Simulation summary

Ga3Al3As2Sb4 [Pm], 1/1 superlattice
functional: r²SCAN
V/N: 27.1 Å³ per atom

OsAsP [P21212], 2/2 superlattice
functional: PET-OMat-S (machine-learned potential)
bulk modulus: 186 GPa

MgCuSn [F-43m]
functional: SCAN
computed band gap: 0.00 eV

Y2MnNiCo2 [Pmna], 2 + 2 superlattice
functional: PBEsol
ΔHf: -0.18 eV/atom

Hf2SO [P-6m2]
functional: MACE-MPA-0+D3(BJ) (machine-learned potential)
V/N: 13.9 Å³ per atom

Ti2Ta2CN [Cmmm], 1 + 1 superlattice
functional: PET-OMat-S (machine-learned potential)
bulk modulus: 221 GPa

Mo2SSe3 [P3m1]
functional: LDA
V/N: 18.8 Å³ per atom

Bi2MnTe4, atomically thin sheet, bilayer, parallel stacking, Te above subsurface Te
functional: PBE+D3(BJ)
a-axis length: 4.261 Å
average distance from each atom to its closest neighbor: 2.965 Å
thickness t measured between outermost atomic centres: 24.28 Å
distance between the centres of the two layers: 13.47 Å

TiHfO4 [P2/c], 2/2 superlattice
functional: LDA
V/N: 12.3 Å³ per atom

In2AlGaAs2Bi2 [Pmm2], 1/1 superlattice
functional: PET-MAD-S 1.6 (machine-learned potential)
bulk modulus: 48 GPa

Al2Fe4WV [P4/mmm], 1/1 superlattice
functional: r²SCAN
maximum atom-resolved spin moment: 0.374 Bohr magnetons

Co3V [I4/mmm]
functional: PW91
remark: doubtful: it includes the strain energy of another functional's geometry
ΔHf: -0.11 eV/atom

CdHgSe2 [P3m1], 3 + 3 superlattice
functional: PBEsol
crystallographic density Dx: 6.845 g cm⁻³
average distance from each atom to its closest neighbor: 2.645 Å
a-axis length: 4.322 Å
c-axis lattice parameter: 21.19 Å
mean Cd–neighbor distance (4 nearest neighbors): 2.637 Å
mean Hg–neighbor distance (4 nearest neighbors): 2.657 Å

Be2IBr3 [Cm]
functional: PET-OMat-S+D3(BJ) (machine-learned potential)
V/N: 28.5 Å³ per atom

Ti2SrBaO6 [P4/mmm], 1/1 superlattice
functional: GLLB-SC
remark: doubtful
reciprocal of the direction-averaged inverse hole effective mass: 1.329 m_0

HfZnCd [Imma], 1 + 1 superlattice
functional: PET-OMat-S (machine-learned potential)
Voigt–Reuss–Hill shear modulus: 49.80 GPa
VRH Young's modulus: 128.0 GPa
largest normal-mode wavenumber at the simulation cell's Brillouin-zone center: 259.5 cm^-1